{"compound": "3C-SiC", "observed": "band gap = 2.2 eV (β (cubic, diamond-type))", "method": "DFT (r2SCAN)", "computed E_g [eV]": 1.71}
{"compound": "PdRu3Mn8", "space_group": "No. 123", "method": "DFT-PBEsol", "remark": "doubtful", "bulk modulus K [GPa]": 181}
{"compound": "Na2Sb2SeS3", "space_group": "No. 12", "method": "hybrid DFT (HSE06)", "V/N [Å³ per atom]": 23.9}
{"compound": "AlB2-type MnB2", "observed": "saturation moment per atom = 0.0833 μB (AlB2 type, bulk magnetic measurements)", "method": "PBEsol+SOC", "total magnetic moment per atom [μB/atom]": 0.00}
{"compound": "FeCo7", "space_group": "Pmmm", "method": "DFT (r2SCAN)", "total magnetic moment per atom [μB/atom]": 1.93}
{"compound": "TaTi5", "space_group": "No. 189", "method": "DFT-PBEsol", "formation enthalpy [eV atom⁻¹]": 0.06}
{"compound": "Pb4SnSTe4", "space_group": "I4/mmm", "method": "DFT-PBEsol", "minimum optical phonon frequency ω_min at the Γ point (imaginary modes negative) [cm^-1]": -119.8}
{"compound": "Al4CuNiMo2", "space_group": "No. 38", "method": "PET-OMat-S (machine-learned potential)", "remark": "without LO-TO splitting", "highest phonon wavenumber at q = 0 (without LO–TO splitting) [cm^-1]": 386}
{"compound": "Zn3Mg2Te2O3", "space_group": "No. 1", "method": "DFT-PBEsol", "computed E_g [eV]": 0.54}
{"compound": "AlGa3P3As", "space_group": "No. 25", "method": "DFT (r2SCAN)", "bulk modulus K [GPa]": 85}
{"compound": "PrRbSe2", "space_group": "No. 166", "system": "under biaxial strain of +2.4% in the (10-10) plane", "method": "MS1", "total magnetic moment per atom [μB/atom]": 0.50}
{"compound": "Li2MgGeTe4", "space_group": "I-4", "method": "DFT-PBEsol", "length of lattice vector a [angstrom]": 6.413, "lattice parameter c [angstrom]": 11.95, "density [g/cc]": 4.197, "average nearest-neighbour interatomic distance [angstrom]": 2.658}
{"compound": "SnSi3Bi4S4", "space_group": "No. 1", "method": "PET-OMat-S+D3(BJ) (machine-learned potential)", "V/N [Å³ per atom]": 27.1}
{"compound": "AgCN", "space_group": "No. 160", "system": "under biaxial strain of -1% in the (11-20) plane", "method": "rev-vdW-DF2", "direction-averaged hole mass m_h (harmonic mean) [mₑ]": 1.463, "strain energy [meV atom⁻¹]": 2.645, "average in-plane stress (tensile positive) [GPa]": -2.267}
{"compound": "K2CAs2", "space_group": "No. 139", "method": "DFT-PBEsol", "computed lowest direct bandgap [eV]": 1.512}
{"compound": "CsRb3P2Br10", "space_group": "Pmm2", "system": "at 1.5 GPa", "method": "DFT-PBEsol", "V/N [Å³ per atom]": 31.8}